First-principles data

Mg$_{5}$ZnO$_{6}$ in P$\bar{4}$m2; HSE06; calculated smallest direct gap: 4.064 eV